gaseous Ru(C4H6)(CO)2⁻, doublet, anion of: (butadiene)dicarbonylruthenium / ωB97X-D3(BJ) / net Hirshfeld charge on the Ru atom 0.17 e / Hirshfeld charge on the butadiene ligand -0.59 e / stockholder (Hirshfeld) charge on each carbon monoxide ligand -0.30 e / spin population (Hirshfeld) of the ruthenium atom 0.58 / Hirshfeld spin population on the butadiene ligand 0.16 / Hirshfeld spin population on each CO ligand 0.13
gaseous Ta(C19H33N3)(NMe2)3 (C19H33N3 has SMILES C1CCC(N=C([N-]C2CCCCC2)[N-]C2CCCCC2)CC1), from the crystal with space group P-1, 2 formula units per primitive cell / rev-vdW-DF2 / net dipole moment 4.56 D / mean r(Ta–N) 2.032 Å
planar-constrained hexagonal h-AlN with 8.33% of the cations replaced by Zn and 8.33% by Hf, zero pressure, one Al$_{40}$Zn$_4$Hf$_4$N$_{48}$ SQS / DFT (PBEsol) (remark: not checked against measurements) / cell length a 3.345 Å / lattice parameter c 4.255 Å
pristine Pt(111), Mo atom (in ClMoO2; bonded to 2 O and Cl, and to 2 Pt of the surface) of the adsorbed product of the step MoO2Cl2 → MoO2Cl* + Cl*, adsorbate coverage of 0.94 per nm² / r²SCAN on r²SCAN+rVV10 geometries (remark: the program warned about the relaxation's electronic state; the product may have lower forms) / net Bader charge of the molybdenum atom in the ground state 2.18 e / Bader atomic charge q(Mo) in the core-hole final state, hole charge counted 1.74 e / increase in the adsorbate's Bader electron population with the core hole (an overestimate of the charge transfer) 1.10
zinc-blende GaP in F-43m, As on P's site, neutral, 1e20 defects/cm³ / PBEsol (partly with r²SCAN force constants) + T-matrix and Boltzmann transport (remark: the same calculation in r2SCAN missed its lab check) / ⟨τ$_{ph}$-def⁻¹⟩ at 0.5 THz 0.0047 ns⁻¹ / ⟨τ$_{ph}$-def⁻¹⟩ at 1 THz 0.093 ns⁻¹ / ⟨τ$_{ph}$-def⁻¹⟩ at 1.5 THz 0.76 ns⁻¹ / ⟨τ$_{ph}$-def⁻¹⟩ at 2 THz 7.4 ns⁻¹ / ⟨τ$_{ph}$-def⁻¹⟩ at 3 THz 21 ns⁻¹
monoclinic HfO$_2$ in P2$_1$/c, #14, interstitial copper, charge 0, spin 1/2, about C1 symmetry, nucleus: Hf with 7 O at 2.08 to 2.26 Å and 1 Cu at 2.70 Å, 2.7 Å from the atom with the most spin / HSE06 hybrid DFT (remark: hardly checked against measurements for such a metal; this charge is never the stable one; the orbital term is left out, and may be large; the isotropic part lacks core polarization) / isotropic hyperfine coupling constant of ¹⁷⁷Hf -3.69 MHz / b(¹⁷⁷Hf) in A∥ = a + 2b 3.97 MHz
Si(111), with one CH3 on each top Si atom, etch step (*Si)3Si(CH3) + HCl(g) → (*Si)2SiCl(CH3) + *SiH (HCl breaking the Si-Si back bond), 1.15 nm² cell / r²SCAN+rVV10 / ZPE correction to the activation energy from the adsorbed state -0.01 eV / change in zero-point energy from the separated reactants to the transition state 0.01 eV / zero-point vibrational energy (ZPVE) correction to the pre-reaction adsorption energy 0.02 eV / ΔE$_{ZPE}$ for forming the product from the separated reactants 0.10 eV
zinc-blende BP in F-43m, Hf on B's site, charge +1, Hf relaxed off the site, no free-carrier scattering, 1e20 defects/cm³ / r²SCAN + T-matrix and Boltzmann transport (remark: this method missed its lab check on dopants that give free carriers) / mean inverse phonon lifetime at 1.5 THz from defect-induced force-constant changes alone 0.14 ns⁻¹ / mean inverse phonon lifetime at 2 THz from defect-induced force-constant changes alone 0.47 ns⁻¹ / mean inverse phonon lifetime at 3 THz from defect-induced force-constant changes alone 2.6 ns⁻¹ / mean inverse phonon lifetime at 4 THz from defect-induced force-constant changes alone 9.7 ns⁻¹ / mean inverse phonon lifetime at 6 THz from defect-induced force-constant changes alone 150 ns⁻¹ / mean inverse phonon lifetime at 8 THz from defect-induced force-constant changes alone 170 ns⁻¹